DFT results

Al2GeTe [I-42d] by Boltzmann equation in the hybrid HSE06 => share of the lattice thermal conductivity that is tunnelling between modes at 300 K by the Boltzmann equation in HSE06 0.63 %, ratio of the best direction's lattice thermal conductivity to the worst's at 300 K by the Boltzmann equation in HSE06 1.07, lattice thermal conductivity in its worst direction at 300 K by the Boltzmann equation in HSE06 21.42 W/(m K), mean width of the phonons, as a share of their frequency, at 300 K by the Boltzmann equation in HSE06 0.74 %, mean lattice thermal conductivity at 300 K by the Boltzmann equation in HSE06 22.48 W/(m K), mean lattice thermal conductivity in HSE06 at 300 K in grains of 20 nm 3.42 W/(m K)
CuCrTeO6 [P42nm] by Boltzmann equation in the hybrid HSE06 => share of the lattice thermal conductivity that is tunnelling between modes at 300 K by the Boltzmann equation in HSE06 1.09 %, mean width of the phonons, as a share of their frequency, in HSE06 at 300 K 0.7 %
K2CuP [Cmcm] by Boltzmann equation in the hybrid HSE06 => share of the lattice thermal conductivity that is tunnelling between modes at 300 K by the Boltzmann equation in HSE06 10.41 %, ratio of the best direction's lattice thermal conductivity to the worst's at 300 K by the Boltzmann equation in HSE06 1.39, lattice thermal conductivity in its worst direction at 300 K by the Boltzmann equation in HSE06 1.43 W/(m K), mean width of the phonons, as a share of their frequency, at 300 K by the Boltzmann equation in HSE06 3.15 %, mean lattice thermal conductivity in HSE06 at 300 K 1.66 W/(m K)
chalcopyrite-type zinc germanium phosphide by Boltzmann equation in the hybrid HSE06 => share of the lattice thermal conductivity that is tunnelling between modes at 300 K by the Boltzmann equation in HSE06 0.45 %, ratio of the best direction's lattice thermal conductivity to the worst's at 300 K by the Boltzmann equation in HSE06 1.05, lattice thermal conductivity in its worst direction at 300 K by the Boltzmann equation in HSE06 40.09 W/(m K), mean width of the phonons, as a share of their frequency, at 300 K by the Boltzmann equation in HSE06 0.73 %, mean lattice thermal conductivity in HSE06 at 300 K 40.7 W/(m K); vs expt.: thermal conductivity 0.35 W/(cm K) (chalcopyrite, single crystal)
Sc2GeTe4 [C2/m] by Boltzmann equation in the hybrid HSE06 => share of the lattice thermal conductivity that is tunnelling between modes at 300 K by the Boltzmann equation in HSE06 21.73 %, ratio of the best direction's lattice thermal conductivity to the worst's at 300 K by the Boltzmann equation in HSE06 1.33, lattice thermal conductivity in its worst direction at 300 K by the Boltzmann equation in HSE06 0.79 W/(m K), mean width of the phonons, as a share of their frequency, at 300 K by the Boltzmann equation in HSE06 6.48 %, mean lattice thermal conductivity in HSE06 at 300 K 0.895 W/(m K)
Mg2InAsN4 [Pmn21] by Boltzmann equation in the hybrid HSE06 => share of the lattice thermal conductivity that is tunnelling between modes at 300 K by the Boltzmann equation in HSE06 0.40 %, ratio of the best direction's lattice thermal conductivity to the worst's at 300 K by the Boltzmann equation in HSE06 1.34, lattice thermal conductivity in its worst direction at 300 K by the Boltzmann equation in HSE06 32.43 W/(m K), mean width of the phonons, as a share of their frequency, at 300 K by the Boltzmann equation in HSE06 0.54 %, mean lattice thermal conductivity at 300 K by the Boltzmann equation in HSE06 39.44 W/(m K), mean lattice thermal conductivity in HSE06 at 300 K in grains of 20 nm 5.51 W/(m K)
weberite calcium pyroantimonate by Boltzmann equation in the hybrid HSE06 => share of the lattice thermal conductivity that is tunnelling between modes at 300 K by the Boltzmann equation in HSE06 23.92 %, ratio of the best direction's lattice thermal conductivity to the worst's at 300 K by the Boltzmann equation in HSE06 1.36, lattice thermal conductivity in its worst direction at 300 K by the Boltzmann equation in HSE06 2.41 W/(m K), mean width of the phonons, as a share of their frequency, in HSE06 at 300 K 4.8 %, mean lattice thermal conductivity in HSE06 at 300 K 2.81 W/(m K)
Ag2BeGeO4 [I-4] by Boltzmann equation in the hybrid HSE06 => share of the lattice thermal conductivity that is tunnelling between modes at 300 K by the Boltzmann equation in HSE06 12.01 %, ratio of the best direction's lattice thermal conductivity to the worst's at 300 K by the Boltzmann equation in HSE06 1.39, lattice thermal conductivity in its worst direction at 300 K by the Boltzmann equation in HSE06 1.74 W/(m K), mean width of the phonons, as a share of their frequency, at 300 K by the Boltzmann equation in HSE06 3.96 %, mean lattice thermal conductivity in HSE06 at 300 K 2.18 W/(m K)
SmAgO2 [R-3m] by Boltzmann equation in the hybrid HSE06 => share of the lattice thermal conductivity that is tunnelling between modes at 300 K by the Boltzmann equation in HSE06 0.60 %, ratio of the best direction's lattice thermal conductivity to the worst's at 300 K by the Boltzmann equation in HSE06 1.43, lattice thermal conductivity in its worst direction at 300 K by the Boltzmann equation in HSE06 13.81 W/(m K), mean width of the phonons, as a share of their frequency, at 300 K by the Boltzmann equation in HSE06 1.44 %, mean lattice thermal conductivity in HSE06 at 300 K 15.81 W/(m K)
Ca3CdO4 [Pmmn] by Boltzmann equation in the hybrid HSE06 => share of the lattice thermal conductivity that is tunnelling between modes at 300 K by the Boltzmann equation in HSE06 2.61 %, ratio of the best direction's lattice thermal conductivity to the worst's at 300 K by the Boltzmann equation in HSE06 2.73, lattice thermal conductivity in its worst direction at 300 K by the Boltzmann equation in HSE06 8.63 W/(m K), mean width of the phonons, as a share of their frequency, at 300 K by the Boltzmann equation in HSE06 2.11 %, mean lattice thermal conductivity in HSE06 at 300 K 14.0 W/(m K)
magnesium antimonate (MgSb2O6) [P42/mnm] by Boltzmann equation in the hybrid HSE06 => share of the lattice thermal conductivity that is tunnelling between modes at 300 K by the Boltzmann equation in HSE06 1.00 %, ratio of the best direction's lattice thermal conductivity to the worst's at 300 K by the Boltzmann equation in HSE06 1.19, lattice thermal conductivity in HSE06 at 300 K in the worst direction 26.98 W/(m K), mean width of the phonons, as a share of their frequency, at 300 K by the Boltzmann equation in HSE06 0.70 %, mean lattice thermal conductivity at 300 K by the Boltzmann equation in HSE06 28.71 W/(m K)
β-silicon nitride by Boltzmann equation in the hybrid HSE06 => share of the lattice thermal conductivity that is tunnelling between modes at 300 K by the Boltzmann equation in HSE06 0.10 %, ratio of the best direction's lattice thermal conductivity to the worst's at 300 K by the Boltzmann equation in HSE06 2.36, lattice thermal conductivity in its worst direction at 300 K by the Boltzmann equation in HSE06 137.84 W/(m K), mean width of the phonons, as a share of their frequency, in HSE06 at 300 K 0.2 %, mean lattice thermal conductivity in HSE06 at 300 K 200.27 W/(m K); vs expt.: thermal conductivity 29 W/(m K) (ceramic, hot-pressed sintered body)
MgHg4Te5 [I-4m2] by Boltzmann equation in the hybrid HSE06 => share of the lattice thermal conductivity that is tunnelling between modes at 300 K by the Boltzmann equation in HSE06 7.53 %, mean width of the phonons, as a share of their frequency, at 300 K by the Boltzmann equation in HSE06 4.71 %
Th2S3-type titanium(III) oxide [Pnma] by Boltzmann equation in the hybrid HSE06 => share of the lattice thermal conductivity that is tunnelling between modes at 300 K by the Boltzmann equation in HSE06 2.02 %, ratio of the best direction's lattice thermal conductivity to the worst's at 300 K by the Boltzmann equation in HSE06 2.04, lattice thermal conductivity in HSE06 at 300 K in the worst direction 13.74 W/(m K), mean width of the phonons, as a share of their frequency, at 300 K by the Boltzmann equation in HSE06 0.63 %, mean lattice thermal conductivity at 300 K by the Boltzmann equation in HSE06 19.13 W/(m K); vs expt.: Ti2O3 (corundum type, R-3c): thermal conductivity 4.4 W/(m K) (298 K, lattice part)
Lu2WO6 [P2/c] by Boltzmann equation in the hybrid HSE06 => share of the lattice thermal conductivity that is tunnelling between modes at 300 K by the Boltzmann equation in HSE06 11.04 %, ratio of the best direction's lattice thermal conductivity to the worst's at 300 K by the Boltzmann equation in HSE06 1.35, lattice thermal conductivity in its worst direction at 300 K by the Boltzmann equation in HSE06 3.74 W/(m K), mean width of the phonons, as a share of their frequency, at 300 K by the Boltzmann equation in HSE06 2.11 %, mean lattice thermal conductivity in HSE06 at 300 K 4.51 W/(m K)
Bi2GeO5 [Cmc21] by Boltzmann equation in the hybrid HSE06 => share of the lattice thermal conductivity that is tunnelling between modes at 300 K by the Boltzmann equation in HSE06 30.44 %, ratio of the best direction's lattice thermal conductivity to the worst's at 300 K by the Boltzmann equation in HSE06 1.61, lattice thermal conductivity in its worst direction at 300 K by the Boltzmann equation in HSE06 1.05 W/(m K), mean width of the phonons, as a share of their frequency, at 300 K by the Boltzmann equation in HSE06 5.16 %, mean lattice thermal conductivity in HSE06 at 300 K 1.32 W/(m K)